{"formula": "TiMo3Se2Te6", "sg": "P3m1", "case": "-1% biaxial strain in the (0001) plane", "xc": "DFT (LDA)", "electronic DOS in a window of about ±0.4 eV centered on the Fermi energy [states/eV per atom]": 0.334}